Computed values

## cesium thallium niobium selenide (CsTl2NbSe4) [No. 121]
r²SCAN+rVV10 results
D_calc: 5.94 g/cm3
energy relative to the most stable decomposition products: 12 meV/atom
cohesive energy: 3.79 eV per atom

## Fr2LiOs(CN)6 [No. 225]
r²SCAN+rVV10 results
D_calc: 4.37 g/cm3
energy relative to the most stable decomposition products: 93 meV/atom

## BiMnO3 [Cc]
r²SCAN+U results
D_calc: 8.32 g/cm3
energy relative to the most stable decomposition products: 28 meV/atom
density of states at the Fermi energy: 0.06 per eV per atom
experiment: BiMnO3 (perovskite): density 8.43 g/cm³ (from unit-cell volume)

## betaII-Li2CoSiO4
DFT (PBE) results
D_calc: 3.29 g/cm3
energy relative to the most stable decomposition products: 57 meV/atom
cohesive energy: 5.23 eV per atom

## potassium tungsten chloride (K3W2Cl9) [No. 146]
r²SCAN+U results
D_calc: 3.36 g/cm3

## CsCu2IBr2 [Pm]
r²SCAN+rVV10 results
D_calc: 5.07 g/cm3
cohesive energy: 3.13 eV per atom

## iron tantalum vanadium oxide (FeTaV2O8) [No. 10]
r²SCAN+U results
D_calc: 6.11 g/cm3
energy relative to the most stable decomposition products: 21 meV/atom

## CaNiMn2O6 [Cmmm]
r²SCAN+U results
D_calc: 4.97 g/cm3

## Be4PO2N3 [Cmc21]
r2SCAN meta-GGA results
D_calc: 3.15 g/cm3
energy relative to the most stable decomposition products: 13 meV/atom
cohesive energy: 5.74 eV per atom

## cubic CsCaBr3
r²SCAN+rVV10 results
D_calc: 3.78 g/cm3
energy relative to the most stable decomposition products: -13 meV/atom
cohesive energy: 3.73 eV per atom
experiment: CsCaBr3 (Pm-3m): density 3.72 g/cm³ (Eu2+-doped)

## ReOs4Al3 [Im-3m]
r2SCAN meta-GGA results
D_calc: 15.46 g/cm3
energy relative to the most stable decomposition products: 88 meV/atom
cohesive energy: 6.66 eV per atom
density of states at the Fermi energy: 0.37 per eV per atom

## potassium platinum arsenide (K2PtAs2) [No. 63]
r2SCAN meta-GGA results
D_calc: 4.65 g/cm3
energy relative to the most stable decomposition products: 0 meV/atom
cohesive energy: 3.25 eV per atom

## Pd2Sn [I4/mmm], no spin
r2SCAN meta-GGA results
D_calc: 10.91 g/cm3
cohesive energy: 4.24 eV per atom
density of states at the Fermi energy: 0.479 per eV per atom
experiment: Pd2Sn (paolovite, Pnma): density 11.08 g/cm³ (calculated from cell, X-ray)

## lithium zirconium antimonide (LiZr5Sb3) [No. 193]
DFT (PBE) results
D_calc: 7.25 g/cm3
energy relative to the most stable decomposition products: 67 meV/atom
cohesive energy: 5.11 eV per atom
density of states at the Fermi energy: 0.68 per eV per atom

## NaLiB2O4 [No. 82]
r²SCAN+rVV10 results
D_calc: 3.07 g/cm3
energy relative to the most stable decomposition products: 69 meV/atom
cohesive energy: 5.81 eV per atom

## LiVS2 [P-3m1]
DFT (PBE) results
D_calc: 3.27 g/cm3
energy relative to the most stable decomposition products: 55 meV/atom
cohesive energy: 4.40 eV per atom
density of states at the Fermi energy: 0.66 per eV per atom

## YBi2O4Cl [No. 123]
r²SCAN+rVV10 results
D_calc: 7.66 g/cm3
energy relative to the most stable decomposition products: -85 meV/atom
cohesive energy: 5.07 eV per atom

## RuOF2 [No. 36]
r²SCAN+rVV10 results
D_calc: 5.50 g/cm3
energy relative to the most stable decomposition products: 13 meV/atom
cohesive energy: 4.50 eV per atom

## sodium nickel oxide (Na2Ni3O6) [No. 12]
r²SCAN+U results
D_calc: 4.63 g/cm3
energy relative to the most stable decomposition products: -3 meV/atom

## tungsten molybdenum chloride (WMoCl6) [No. 146]
r²SCAN+U+rVV10 results
D_calc: 4.24 g/cm3
energy relative to the most stable decomposition products: 0 meV/atom

## Sr2Pb(PO4)2 [No. 166]
r²SCAN+rVV10 results
D_calc: 5.73 g/cm3
energy relative to the most stable decomposition products: 3 meV/atom
cohesive energy: 5.69 eV per atom

## KSiO2(OH) [No. 4]
r²SCAN+rVV10 results
D_calc: 2.44 g/cm3
energy relative to the most stable decomposition products: 10 meV/atom
cohesive energy: 5.14 eV per atom

## TlPS3 [No. 71]
DFT (PBE) results
D_calc: 3.99 g/cm3
energy relative to the most stable decomposition products: -23 meV/atom
cohesive energy: 3.27 eV per atom

## rhombohedral CuFeO2
r2SCAN meta-GGA results
D_calc: 5.55 g/cm3
energy relative to the most stable decomposition products: 30 meV/atom
cohesive energy: 4.78 eV per atom
experiment: density 5.52 g/cm³ (delafossite, calculated from cell of artificial material, X-ray density)

## barium platinum boride (BaPt4B4) [No. 87]
DFT (PBE) results
D_calc: 12.34 g/cm3
energy relative to the most stable decomposition products: 62 meV/atom
cohesive energy: 5.85 eV per atom
density of states at the Fermi energy: 0.20 per eV per atom

## intermetallic ReZn [No. 166]
r2SCAN meta-GGA results
D_calc: 14.62 g/cm3
cohesive energy: 4.27 eV per atom
density of states at the Fermi energy: 0.54 per eV per atom

## manganese indium oxide (MnInO3) [No. 146]
r²SCAN+U results
D_calc: 6.30 g/cm3
energy relative to the most stable decomposition products: 85 meV/atom

## NaCu5S3 [P6322]
DFT (PBE) results
D_calc: 4.84 g/cm3
energy relative to the most stable decomposition products: -21 meV/atom
cohesive energy: 3.46 eV per atom
density of states at the Fermi energy: 0.06 per eV per atom

## ScMnPd2 [Fm-3m]
r2SCAN meta-GGA results
D_calc: 7.91 g/cm3
energy relative to the most stable decomposition products: 14 meV/atom
cohesive energy: 4.58 eV per atom
density of states at the Fermi energy: 0.53 per eV per atom

## AlF3 [Fd-3m]
r2SCAN meta-GGA results
D_calc: 2.50 g/cm3
energy relative to the most stable decomposition products: 20 meV/atom
cohesive energy: 5.41 eV per atom
experiment: AlF3 (R-3c): cohesive energy 5.3571 eV per atom (298 K, enthalpy of atomisation at 298.15 K); AlF3 (trigonal, R-3c): density 3.1 g/cm³

## scandium platinum germanide (ScPtGe) [No. 62]
r2SCAN meta-GGA results
D_calc: 9.97 g/cm3
energy relative to the most stable decomposition products: -90 meV/atom
cohesive energy: 5.68 eV per atom
density of states at the Fermi energy: 0.37 per eV per atom

## rubidium yttrium hydride (RbY2H7) [No. 164]
DFT (PBE) results
D_calc: 3.86 g/cm3
cohesive energy: 2.89 eV per atom